First-principles data

BaTa2O6 (space group Pbam) was studied in DFT (r2SCAN) (remark: without LO-TO splitting), where its top zone-centre optical mode equals 839 cm-1. Within r2SCAN+rVV10, hexagonal antiperovskite Ba₃SbN (space group P6₃/mmc) (remark: without LO-TO splitting) is found to have a top zone-centre optical mode of 453 cm-1. Within DFT (r2SCAN), (NH4)2NaRh(NO2)6 (space group Fm-3) (remark: has imaginary modes; without LO-TO splitting) is found to have a top zone-centre optical mode of 3505 cm-1. Mg₃Si₄O₁₀(OH)₂ (space group P1̄) was studied in r2SCAN+rVV10 (remark: without LO-TO splitting), where its top zone-centre optical mode equals 3822 cm-1. Within DFT (r2SCAN), Sr2GaNbO6 (space group C2/m) (remark: without LO-TO splitting) is found to have a top zone-centre optical mode of 835 cm-1. NaHoP₂O₇ (space group P2₁/c) was studied in DFT (r2SCAN) (remark: without LO-TO splitting), where its top zone-centre optical mode equals 1220 cm-1. HfV₂F₈ (space group C2/m) was studied in r2SCAN+U (remark: without LO-TO splitting), where its top zone-centre optical mode equals 629 cm-1. Ca₃FeN₃ (space group P6₃/m) was studied in DFT (r2SCAN) (remark: without LO-TO splitting), where its top zone-centre optical mode equals 727 cm-1. LaFeO₂(O₂) (space group P1̄) was studied in r2SCAN+U (remark: has imaginary modes; without LO-TO splitting), where its top zone-centre optical mode equals 837 cm-1. AgMg₂AlTe₄ (space group I4̄2m) was studied in r2SCAN+rVV10 (remark: without LO-TO splitting), where its top zone-centre optical mode equals 311 cm-1. Tl₂VF₄ (space group I4/mmm) was studied in r2SCAN+U (remark: has imaginary modes; without LO-TO splitting), where its top zone-centre optical mode equals 470 cm-1. Ba₂MgP₂ (space group Cmc2₁) was studied in r2SCAN+rVV10 (remark: without LO-TO splitting), where its top zone-centre optical mode equals 288 cm-1. Within r2SCAN+rVV10, CdZn₂Te₃ (space group Cc) (remark: without LO-TO splitting) is found to have a top zone-centre optical mode of 185 cm-1. Within DFT (r2SCAN), Y3MgO (space group Pm-3m) (remark: without LO-TO splitting) is found to have a top zone-centre optical mode of 355 cm-1. Ag₂Bi₂O₂SeS (space group P4mm) was studied in DFT (r2SCAN) (remark: without LO-TO splitting), where its top zone-centre optical mode equals 428 cm-1. LiNb₁₃O₃₃ (space group C2/m) was studied in DFT (r2SCAN) (remark: has imaginary modes; without LO-TO splitting), where its top zone-centre optical mode equals 1012 cm-1. La₂ZnTi₃O₁₀ (space group I4̄m2) was studied in DFT (r2SCAN) (remark: without LO-TO splitting), where its top zone-centre optical mode equals 837 cm-1. Within r2SCAN+U, Rb₃Cr(OH)₆ (space group R3̄c) (remark: has imaginary modes; without LO-TO splitting) is found to have a top zone-centre optical mode of 3787 cm-1. Eu₃AuO₆ (space group P1̄) was studied in PBEsol+U (remark: without LO-TO splitting), where its top zone-centre optical mode equals 630 cm-1. YBiO₃ (space group R3c) was studied in DFT (r2SCAN) (remark: without LO-TO splitting), where its top zone-centre optical mode equals 609 cm-1. Within r2SCAN+rVV10, CuPt-ordered InGaAs2 (space group R3m) (remark: without LO-TO splitting) is found to have a top zone-centre optical mode of 252 cm-1. Within DFT (r2SCAN), Zn2InGaO5 (space group P63/mmc) (remark: without LO-TO splitting) is found to have a top zone-centre optical mode of 636 cm-1. Ca₂Pd₂Ag (space group Immm) was studied in DFT (r2SCAN) (remark: without LO-TO splitting), where its top zone-centre optical mode equals 216 cm-1. nickel cobalt cyclotetraphosphate (space group C2/c) was studied in r2SCAN+U (remark: without LO-TO splitting), where its top zone-centre optical mode equals 1340 cm-1. Within DFT (r2SCAN), La4O4Te3 (space group Amm2) (remark: has imaginary modes; without LO-TO splitting) is found to have a top zone-centre optical mode of 411 cm-1. GaSCl (space group Pmn21) was studied in r2SCAN+rVV10 (remark: without LO-TO splitting), where its top zone-centre optical mode equals 422 cm-1. Within DFT (r2SCAN), beta-magnesium pyrovanadate (remark: without LO-TO splitting) is found to have a top zone-centre optical mode of 1039 cm-1. barium cuprate (space group Cmcm) was studied in PBEsol+U (remark: without LO-TO splitting), where its top zone-centre optical mode equals 549 cm-1. Within r2SCAN+U, RbMnCl3·2H2O (space group P-1) (remark: has imaginary modes; without LO-TO splitting) is found to have a top zone-centre optical mode of 3635 cm-1. Within DFT (r2SCAN), PdPt4S8 (space group R-3m) (remark: without LO-TO splitting) is found to have a top zone-centre optical mode of 345 cm-1. Within r2SCAN+U, CaVO₃ (space group C2/c) (remark: has imaginary modes; without LO-TO splitting) is found to have a top zone-centre optical mode of 770 cm-1. YAgS₂ (space group Pnma) was studied in DFT (r2SCAN) (remark: without LO-TO splitting), where its top zone-centre optical mode equals 347 cm-1.